Simulation summary

r²SCAN+rVV10 run on amorphous Ge-Te-S (37 at.% Te and 15 at.% S, balance Ge) (remark: a learned potential made the glass) finished: ε_∞ = 18.7, static dielectric constant = 38.4
r²SCAN+rVV10 run on amorphous Sn-Si-W-O (cation ratio Sn:Si:W = 80:12:8) (remark: a learned potential made the glass) finished: ε_∞ = 4.00, static dielectric constant = 13.0
r²SCAN+rVV10 run on amorphous HfZrON (23.7 at.% Hf, 14.5 at.% Zr, 32.8 at.% O and 29.1 at.% N) (remark: a learned potential made the glass) finished: ε_∞ = 6.23, static dielectric constant = 27.2
r²SCAN+rVV10 run on amorphous B-Al-O (cation ratio B:Al = 58:42) (remark: a learned potential made the glass) finished: ε_∞ = 2.43, static dielectric constant = 5.46